Computed values

Q: What does optB88-vdW give for Pd₂LaSi (R3̄m) (constrained to the LaPd₂Ga lattice)?
A: The lowest optical-branch frequency at the BZ center (negative for an imaginary mode) is 83.05 1/cm.

Task: estimate the PBEsol result for Sr2ZnSi3 (Cm).
Answer: lowest optical-branch frequency at the BZ center (negative for an imaginary mode) 89.50 1/cm, electron-phonon coupling strength λ 0.447 and electron mean free path at 300 K 5.347 nm

Q: What does PBEsol give for Mn₂CaP₂ (P3̄m1) (+1.5% strain along the [0001] axis, no transverse cell relaxation)?
A: The lowest optical-branch frequency at the BZ center (negative for an imaginary mode) is 153.4 1/cm.

Task: estimate the r2SCAN result for In₃P₂Sb (I4̄m2) (under an applied pressure of 3 GPa).
Answer: lowest optical-branch frequency at the BZ center (negative for an imaginary mode) 42.29 1/cm, average κ_L at 300 K 14.05 W m⁻¹ K⁻¹, in-plane (⊥ c) lattice thermal conductivity at 300 K 16.46 W m⁻¹ K⁻¹ and orientation-averaged phonon thermal conductivity at 300 K for isotopically pure material 14.11 W m⁻¹ K⁻¹

Task: estimate the MACE-MPA-0 (machine-learned potential) result for A15 Ta3Au (Pm-3n) (+1% uniaxial strain along [001], other dimensions held).
Answer: lowest optical-branch frequency at the BZ center (negative for an imaginary mode) 52.70 1/cm

Q: What does r2SCAN give for Al₂AuAgO₄ (P6̄m2) (under an applied pressure of 5 GPa)?
A: The lowest optical-branch frequency at the BZ center (negative for an imaginary mode) is 54.16 1/cm, the average κ_L at 300 K is 46.78 W m⁻¹ K⁻¹, the in-plane (⊥ c) lattice thermal conductivity at 300 K is 53.80 W m⁻¹ K⁻¹, the κ_L along the c axis at 300 K is 32.73 W m⁻¹ K⁻¹ and the orientation-averaged phonon thermal conductivity at 300 K for isotopically pure material is 47.11 W m⁻¹ K⁻¹.

Task: estimate the HSE06 result for ZnHgMgSe₃ (P3m1) ((112̄0) biaxial strain, ε = -3%).
Answer: lowest optical-branch frequency at the BZ center (negative for an imaginary mode) 28.49 1/cm

Task: estimate the PET-OMat-S (machine-learned potential) result for Au4BC (P4/mmm).
Answer: lowest optical-branch frequency at the BZ center (negative for an imaginary mode) -218.2 1/cm

Task: estimate the r2SCAN result for AuCsSe₃ (C2/c) (+2.4% shear, axes [001] and [010]).
Answer: lowest optical-branch frequency at the BZ center (negative for an imaginary mode) 15.56 1/cm

Q: What does rSCAN give for Mg₃HgS₄ (P4̄m2)?
A: The lowest optical-branch frequency at the BZ center (negative for an imaginary mode) is 36.89 1/cm.

Task: estimate the B3LYP result for GaNaCs₂F₆ (Fm3̄m).
Answer: lowest optical-branch frequency at the BZ center (negative for an imaginary mode) 78.66 1/cm

Task: estimate the r2SCAN result for BaMgB2O5 (C2) (+0.5% biaxial strain in the (100) plane).
Answer: lowest optical-branch frequency at the BZ center (negative for an imaginary mode) 109.2 1/cm

Q: What does r2SCAN+D3(BJ)-ATM give for ZnCdMg₂S₄ (P4̄2m)?
A: The lowest optical-branch frequency at the BZ center (negative for an imaginary mode) is 69.66 1/cm, the mean electronic dielectric constant ε_∞ is 4.544, the n_avg (long-wavelength limit, mean over directions) is 2.132 and the extraordinary minus ordinary refractive index is -0.028.

Task: estimate the r2SCAN result for Ni₂LuSi₂ (I4/mmm) (uniaxial strain ∥ [100]: +1%).
Answer: lowest optical-branch frequency at the BZ center (negative for an imaginary mode) 135.7 1/cm

Q: What does r2SCAN give for VTa₅ (Cmmm) ((010) biaxial strain, ε = +1.5%)?
A: The lowest optical-branch frequency at the BZ center (negative for an imaginary mode) is 78.47 1/cm.

Q: What does PET-OMat-S+D3(BJ) (machine-learned potential) give for Cs₂SeCl₄Br₂ (I4/mmm)?
A: The lowest optical-branch frequency at the BZ center (negative for an imaginary mode) is 39.83 1/cm.

Task: estimate the PBEsol result for AgTi (P4/mmm).
Answer: lowest optical-branch frequency at the BZ center (negative for an imaginary mode) 164.5 1/cm

Task: estimate the r2SCAN result for Sn₂PtFeNb₂ (I4̄2d).
Answer: lowest optical-branch frequency at the BZ center (negative for an imaginary mode) 96.92 1/cm

Task: estimate the SevenNet-0 (machine-learned potential) result for CsLi2BiBr6 (R-3).
Answer: lowest optical-branch frequency at the BZ center (negative for an imaginary mode) 28.97 1/cm

Q: What does HSEsol give for hexagonal CoMnGe (P6₃/mmc) ((101̄0) biaxial strain, ε = +2.4%)?
A: The lowest optical-branch frequency at the BZ center (negative for an imaginary mode) is -60.55 1/cm.

Task: estimate the rVV10 result for 1T-NbSe₂.
Answer: lowest optical-branch frequency at the BZ center (negative for an imaginary mode) 139.9 1/cm

Q: What does PBEsol give for GaFe₇ (I4/mmm) ((110) biaxial strain, ε = -1.5%)?
A: The lowest optical-branch frequency at the BZ center (negative for an imaginary mode) is 152.4 1/cm.

Task: estimate the SevenNet-0 (machine-learned potential) result for V₂Ba₂Se₂OF₂ (I4/mmm) (remark: not the ground state).
Answer: lowest optical-branch frequency at the BZ center (negative for an imaginary mode) -190.4 1/cm

Q: What does PBEsol give for alpha-WP₂ ((100) biaxial strain, ε = -1.5%)?
A: The lowest optical-branch frequency at the BZ center (negative for an imaginary mode) is 138.4 1/cm.

Q: What does PET-OMat-S (machine-learned potential) give for Ni₂ReTi₃ (P4/mmm)?
A: The lowest optical-branch frequency at the BZ center (negative for an imaginary mode) is 92.23 1/cm.

Task: estimate the PBEsol result for HgPtTi (P4/nmm).
Answer: lowest optical-branch frequency at the BZ center (negative for an imaginary mode) 48.87 1/cm

Task: estimate the r2SCAN result for AgSrI₂Br (C2) (constrained to the BaAgI₂Br lattice).
Answer: lowest optical-branch frequency at the BZ center (negative for an imaginary mode) 20.81 1/cm, mean electronic dielectric constant ε_∞ 3.710 and n_avg (long-wavelength limit, mean over directions) 1.926

Task: estimate the optB88-vdW result for HfSeTe (P3m1).
Answer: lowest optical-branch frequency at the BZ center (negative for an imaginary mode) 85.76 1/cm

Task: estimate the r2SCAN result for PbGe₃Se₂Te₂ (Cm).
Answer: lowest optical-branch frequency at the BZ center (negative for an imaginary mode) 47.28 1/cm

Task: estimate the LC-ωPBE result for Ga₆Sr₄O₁₂Te (I4̄3m) (constrained to the Sr₄Al₆O₁₂Te lattice).
Answer: lowest optical-branch frequency at the BZ center (negative for an imaginary mode) -59.91 1/cm

Task: estimate the EAM (force field) result for TiCu2Al (Fm-3m) (+1.6% biaxial strain in the (001) plane).
Answer: lowest optical-branch frequency at the BZ center (negative for an imaginary mode) 154.0 1/cm

Q: What does r2SCAN give for kesterite-type ZnCu₂SiTe₄?
A: The lowest optical-branch frequency at the BZ center (negative for an imaginary mode) is 58.01 1/cm.